initially bare GaN(10-10), after adsorbing 12.2 Cl per nm², reaction HCl(g) → Cl(surface) + 1/2 H2(g), 0.99 nm² cell by r²SCAN+rVV10 (remark: not checked against measurements; a rebuilt layer, which a real surface needn't reach) → mean reaction energy (from zero up to this coverage) -0.53 eV
(101) surface of α-cristobalite SiO2 with a single-silanol density of 4.9 nm⁻², surface O atom (bonded to H and Si, and to Zr of the adsorbate; level with the adsorbate-free surface's top heavy atom) beside reacted Zr(OiPr)4 (turned into C12H29O4Zr (with H from the slab, on O)), coverage 0.61 per nm² by r²SCAN ΔSCF on r²SCAN+rVV10 geometries (remark: its lab check passed, but had no case like this; other products may be lower) → core-level O 1s binding energy (from the vacuum level of the adsorbate-free surface, calibrated to one measured line) 538.87 eV, core-level O 1s binding-energy shift (relative to the substrate's own line) 0.90 eV, initial-state part of the O 1s shift (relative to the substrate's own line) 0.73 eV, final-state (screening) part of the O 1s shift (relative to the substrate's own line) 0.17 eV
Co(CH2CHCH2)(CO)2* → Co(CH2CHCH2)(CO)* + CO* on Co/Si-terminated CoSi2(110) by rev-vdW-DF2 (remark: this method puts whole depositions too far uphill) → reaction energy (each species adsorbed separately) -0.31 eV
bixbyite In2O3 in Ia-3, Zn on In's site next to Zr on In's site, charge +1, spin 1/2, on the In site with 6 O at a mean 2.19 Å and the In site with 6 O at a mean 2.19 Å, about C1 symmetry, nucleus: In with 6 O at 2.15 to 2.19 Å, 2.17 Å from the atom with the most spin by HSE (remark: the isotropic part lacks core polarization) → principal ¹¹⁵In hyperfine value (smallest in size) -109 MHz, principal ¹¹⁵In hyperfine value (middle in size) -112 MHz, principal ¹¹⁵In hyperfine value (largest in size) -120 MHz
an intermediate of the gas-phase ligand exchange ReF6 + AlCl3 → ReClF5 + AlCl2F, doublet, with both the old and the new bonds by ωB97M-V//ωB97X-D3(BJ) (remark: not checked against measurements; strong spin-orbit coupling is left out) → enthalpy at 298 K relative to the separated reactants -29.2 kJ/mol
amorphous In-Ga-Zn oxide (In:Ga:Zn = 2:1:2), O atom (neighbours Zn at 1.97 Å (which has 4 O), In at 2.05 Å (4 O), In at 2.17 Å (6 O), Zn at 2.44 Å (5 O); 2.22 Å from the defect) at an O vacancy (charge +2; the missing O was bonded to 2 In, 1 Ga and 1 Zn; nearest metals Zn at 2.0 Å, Ga at 2.5 Å, In at 2.6 Å, In at 2.7 Å and Ga at 2.8 Å) by LAK with a full core hole on r²SCAN geometries (remark: such values missed their lab check; a learned potential made the glass) → shift of the onset of the O K-edge absorption (relative to the same atom without the defect) -0.37 eV, shift of the centroid of the O K-edge absorption (relative to the same atom without the defect) -0.49 eV
amorphous InGaZnO4, In atom (bonded to 6 O; 3.10 Å from the defect) at an O vacancy (charge +2; the missing O was bonded to 2 Ga and 1 Zn; nearest metals Zn at 2.1 Å, Ga at 2.4 Å, Zn at 2.9 Å, Ga at 2.9 Å and In at 3.1 Å) by LAK on r²SCAN geometries (remark: such values missed their lab check, which had only other elements; a learned potential made the glass) → quadrupole coupling C_Q of ¹¹⁵In 151 MHz
one arsenic atom incorporated on the titanium sublattice of TiSi at 5.1 Å below the Si/Ti-terminated (210) face, axes b < c < a by BEEF-vdW on rescaled rev-vdW-DF2 geometries (remark: the same calculation in rev-vdW-DF2 missed its lab check on pure metals) → substitution energy (As taken from gaseous AsH3 minus 3/2 H2, Ti returned to solid Ti) 3.27 eV
otherwise clean AlSb(110), reaction AsH2C(CH3)3(g) + CH3* → AsHC(CH3)3* + CH4(g) (exchange with a surface group; the molecule's H atom bonds to the surface group's C atom, and the rest of the molecule stays on the surface) at a surface Al atom, a neighbouring Sb bears H, 1.61 nm² cell by rev-vdW-DF2//r²SCAN+rVV10 (remark: not checked against measurements) → activation barrier (from the adsorbed state) 1.17 eV, transition-state energy (relative to the separated reactants) 0.12 eV, reverse barrier (from the adsorbed products) 1.12 eV
rearranged form of amorphous Si3N4 with F and NH, one impact of a neutral 35 eV Ar atom, incident along the normal, aimed at a point 0.1 Å from the highest Si atom, on a line that passes 0.69 Å from F 0.6 Å above the top and 0.10 Å from Si 0.8 Å below the top, slab at 0 K by r²SCAN molecular dynamics (remark: one trajectory, not a mean; a learned potential made the glass) → greatest depth of the Ar (below the host's highest atom, negative above it) -0.24 Å, closest approach of the projectile to any F atom 1.52 Å, closest approach of the projectile to any N atom 1.95 Å, closest approach of the projectile to any Si atom 1.98 Å
bilayer of GaSe-type Ga2SSe (S-Ga-Ga-Se from the bottom) on GaS in AbbA BccB stacking, sites lettered from the bottom, anions in capitals, strained to a common lattice by HSE06-D3(BJ) on r²SCAN+rVV10 geometries (remark: not checked against measurements) → electrostatic potential step (vacuum above minus below) 208.8 mV
wurtzite zinc oxide, In incorporated on the Zn sublattice next to Ag incorporated on the Zn sublattice, charge 0 by r²SCAN (remark: such values missed their lab check, which had only other elements) → initial-state Zn 2p binding-energy shift from the perfect crystal (one atom 3.6 Å from the defect's centre) -0.17 eV, initial-state Zn 2p binding-energy shift from the perfect crystal (one atom 4.0 Å from the defect's centre) -0.16 eV, initial-state Zn 2p binding-energy shift from the perfect crystal (mean over 2 atoms 4.2 Å from the defect's centre, the lower in value of 2 sorts there) -0.17 eV, initial-state Zn 2p binding-energy shift from the perfect crystal (one atom 4.2 Å from the defect's centre, the higher in value of 2 sorts there) 0.23 eV, initial-state Zn 2p binding-energy shift from the perfect crystal (mean over 2 atoms 4.6 Å from the defect's centre) -0.15 eV
zinc-blende gallium arsenide in F-43m, #216, O incorporated on the As sublattice next to a Ga-on-As antisite, charge -1, atom: Ga with 4 Ga at 2.34 to 2.41 Å, part of the defect by r²SCAN ΔSCF (remark: such values missed their lab check, which had only other elements; one k-point can split like atoms by about 0.3 eV) → core-level Ga 2p binding-energy shift (relative to the perfect crystal) -1.84 eV, initial-state part of the Ga 2p shift (relative to the perfect crystal) -1.45 eV, final-state (screening) part of the Ga 2p shift (relative to the perfect crystal) -0.39 eV
the reaction SiH4* → SiH3* + H* on Ni-terminated δ-Ni2Si(100) (axes b < a < c) precovered with 13.4 Si per nm², 1.05 nm² cell by r²SCAN+rVV10//rev-vdW-DF2 (remark: the same calculation in rev-vdW-DF2 missed its lab check on clean surfaces' barriers; the surface itself rearranges) → activation barrier from the adsorbed reactant 0.43 eV, reverse activation barrier from the separately adsorbed products 2.26 eV, energy of the transition state relative to the gas-phase reactant 0.14 eV
amorphous indium gallium zinc oxide with an atomic ratio of In:Ga:Zn = 3:2:1, Ga atom (bonded to 5 O at 1.83 to 2.08 Å), defect-free, quenched sample 5 by HSE06 on r²SCAN geometries (remark: such values missed their lab check; a learned potential made the glass) → quadrupole coupling C_Q of ⁷¹Ga -29.8 MHz
a-GeS2, reaction S-S + NH3 → S-NH2 + H-S of one molecule with one S-S bond, at one 2.05 Å bond picked for a low transition state and for a low product, with the attacked S bonded to 1 S and 1 Ge, and the leaving S to 1 S and 1 Ge at an angle of 104° to the bond, at the transition state by r²SCAN+rVV10 (remark: a learned potential made the glass; other bonds change too) → imaginary wavenumber with the rest of the glass held still 80 cm-1, distance from the attacked S to the leaving S 2.04 Å, distance from the attacked S to the molecule's N 2.84 Å, distance from the molecule's N to the transferred H 4.37 Å, distance from the leaving S to the transferred H 1.37 Å
platinum (Pt) in Fm-3m, #225, Nb solute atom at an Pt lattice site, coherent TB on (111), by RPBE on r²SCAN geometries (remark: not checked against measurements; the reference site may not be converged) → segregation energy (on the site nearest the fault plane, negative if bound) -0.044 eV
bulk solid MnCl2 in R-3m, etch reaction MnCl2(s) + H(Me2amd)(g) → MnCl(Me2amd)(g) + HCl(g) (Me2amd = N,N'-dimethylacetamidinate) by HSE06-D3(BJ)//r²SCAN+rVV10 (remark: only r2SCAN+rVV10 has a lab check's verdict) → overall reaction energy per atom removed 2.79 eV
pristine Al(111), N atom (bonded to 2 C and Hf; one of 2 alike) of intact adsorbed HfCp(NMe2)3, coverage 0.91 per nm² by r²SCAN ΔSCF on r²SCAN+rVV10 geometries (remark: its lab check passed, but had no case like this; the hole is probably overscreened in this small cell; a charge-transfer final state, so the main line may lie higher) → core-level N 1s binding energy (from the Fermi level, calibrated to one measured line) 399.39 eV
NH2NH* → NH2* + NH* on Rh(100) by harmonic transition-state theory on r²SCAN+rVV10//rev-vdW-DF2 (remark: the same calculation in rev-vdW-DF2 missed its lab check on barriers) → log10 of the forward rate constant in s⁻¹ (200 °C) 7.8, log10 of the forward rate constant in s⁻¹ (300 °C) 8.9, log10 of the forward rate constant in s⁻¹ (400 °C) 9.6, log10 of the backward rate constant in s⁻¹ (300 °C, per site at unit coverages) -7.6
4H polytype of SiC (P6₃mc) in which magnesium occupies 1.56% of the silicon sites (7.6×10²⁰ dopants per cm³), periodic array of neutral dopants, site beside 4 C (quasi-cubic), at the undoped r2SCAN lattice, site symmetry 3m, no spin-orbit coupling by TASK on r²SCAN geometries (remark: not checked against measurements; another form is close in energy, and other methods may prefer it) → band velocity relative to the undoped band's (corrected for the array's band folding, valence band, at the level that one hole per dopant would reach) 0.89, spectral weight kept by the unfolded band (valence band, at the level that one hole per dopant would reach) 71 %, share of the band on Mg (valence band, at the level that one hole per dopant would reach) 0.8 %, share of the band on the replaced atom before doping (valence band, at the level that one hole per dopant would reach) 0.4 %
ordered Hf0.5Zr0.5O2 in Pc, #7, Y incorporated on the Zr sublattice, polar orthorhombic phase, Hf and Zr in alternate (001) planes, charge +1, spin 1, about C1 symmetry, nucleus: O with 1 Zr at 2.13 Å, 1 Hf at 2.19 Å and 1 Y at 2.38 Å, with the most spin by DD-PBE0 on HSE06 geometries (remark: a lower, rearranged state exists) → isotropic ¹⁷O hyperfine coupling a -20.4 MHz, axial ¹⁷O hyperfine coupling b (A∥ = a + 2b) -57.9 MHz, quadrupole coupling eQVzz/h of ¹⁷O -13.2 MHz, net spin on the atom (in its Voronoi cell) 0.768 electrons
Si3N4 on polar-face GaN, Ga atom (bonded to 3 N at 1.95 to 1.99 Å and 1 Ga at 2.84 Å; 1.9 Å from the defect's centre; 6.0 Å into the GaN from the interface at the Ga face (0001) of GaN) at an N vacancy (charge 0; spin moment 1 μB; 6.0 Å into the GaN from the interface at the N face (000-1) of GaN) in a stack by PBEsol ΔSCF on HSE06 geometries (remark: atoms' shifts narrowly missed their lab check; one small model of the interface) → initial-state part of the Ga 2p shift (relative to the same atom without the defect) 0.31 eV, final-state (screening) part of the Ga 2p shift (relative to the same atom without the defect) -0.58 eV
diffusion of the pair of substitutional B and a vacancy on Si sites along the coincidence interface of tetragonal WSi2(110) with Ti-terminated TiN(111), matched at 4:9 surface cells, rotated by 0.2°, TiN strained by 1.2% and 0.4% by RPBE (remark: the same calculation in r2SCAN missed its lab check; an idealized interface) → segregation energy from the same defect in bulk WSi2 (negative if bound) -1.16 eV
Ti5Si3 in P63/mcm, dissolved Ga, rich limits set by the pure elements or spontaneous vacancies, ignoring other compounds by RPBE on r²SCAN geometries (remark: not checked against measurements) → equilibrium activation energy of diffusion as an interstitial, from its most stable site (Ti-rich) 3.60 eV, equilibrium activation energy of diffusion as an interstitial, from its most stable site (Si-rich) 1.98 eV
gaseous YCl2(NiPr2), name: dichloro(diisopropylamido)yttrium by ωB97M-V//ωB97X-D3(BJ) → N 2p share of the orbital emptied by vertical ionization 70 %, H 1s share of the orbital emptied by vertical ionization 10 %, C 2p share of the orbital emptied by vertical ionization 8 %, Y 4d share of the orbital emptied by vertical ionization 5 %, root-mean-square radius of the orbital emptied by vertical ionization 1.6 Å
initially bare tetragonal SrTiO3(001), SrO-ended, after adsorbing 2.5 HCl per nm², removal of one surface atom as SrCl2(g), 1.21 nm² cell by rev-vdW-DF2//r²SCAN+rVV10 (remark: not checked against measurements; an upper bound) → removal energy (at the easiest site found, with any ligands taken from the surface) 4.18 eV
interstitial C near the interface of nitrided SiO2 on the polar faces of 4H-SiC, 0.6 Å into the amorphous SiO2 from interface 2, the C face, (000-1), of 4H-SiC against nitrided SiO2, bonded to 1 N + 1 O + 1 Si at charge +2, bonded to 1 N + 1 O + 2 Si at charge -2 by TASK (remark: one site in one model; one charge is only metastable; includes a wider rearrangement of the stack; its depth differs with its charge; the same calculation in HSE06 missed its lab check) → transition level above valence band of 4H-SiC (+1/0) -1.12 eV
antimony atom replacing selenium in a free-standing 1T-SnSe2 monolayer by rev-vdW-DF2 → most stable charge with Fermi level in mid gap 1 e
amorphous gallium-zinc oxide (1:1 Ga:Zn), Zn atom (bonded to 4 O; 3.86 Å from the defect) at an O vacancy (charge 0; the missing O was bonded to 2 Ga and 1 Zn; nearest metals Ga at 1.5 Å, Ga at 1.6 Å, Zn at 2.3 Å, Zn at 3.3 Å and Ga at 3.6 Å) by LAK on r²SCAN geometries (remark: such values missed their lab check; a learned potential made the glass) → quadrupole coupling C_Q of ⁶⁷Zn -19.5 MHz
first transition state for Sc-N bond cleavage by F⁻ in the ScN cluster model Sc(OH)F(H2O)-NHSc(OH)2(H2O) in water, 3 further explicit waters, etchant at 1 mol/L, a path on which the metal first binds the new group; at this point: Sc-F forms by ωB97M-V/SMD//B3LYP-D4 → Sc-N Wiberg bond order (bond to the leaving group) 0.46, intrinsic atomic orbital charge on the central Sc 1.36 e, intrinsic atomic orbital charge on the leaving N -1.00 e, Sc-F Wiberg bond order (forming bond) 0.13
bare anatase TiO2(101), reaction Ti* + CH3COOH(g) → Ti(CH3COO)* + H* (on O) at a top Ti atom (originally bonded to 5 O), 1.55 nm² cell by RPBE//r²SCAN+rVV10 (remark: not checked against measurements) → reaction energy of the ligand's uptake -0.25 eV